Q: What does r²SCAN give for interstitial O near the interface of amorphous Al2O3 on amorphous SiO2 (2.6 Å into the amorphous Al2O3 from interface 1, bonded to 1 Al + 1 Si at charge +1, bonded to 1 Al + 1 Si at charge -2) (remark: one site in one model; one charge is only metastable; the glass itself may hold the carrier; includes a wider rearrangement of the stack; the defect moves or rebonds away from this site; not converged with the cell's size; its depth differs with its charge; the same calculation in HSE06 missed its lab check)?
A: The E(+1/-1) − E_V, with E_V of amorphous Al₂O₃ is -0.02 eV and the E(0/-1) − E_V, with E_V of amorphous Al₂O₃ is -0.27 eV.